DFT results

monoclinic In2AlP3 (space group Cc, monoclinic)
functional: r2SCAN meta-GGA
heat of formation: -0.49 eV/atom

InTe (space group P63/mmc), sheet, 1 layer
functional: r2SCAN meta-GGA
remark: doubtful: it includes the strain energy of another functional's geometry
heat of formation: -0.47 eV/atom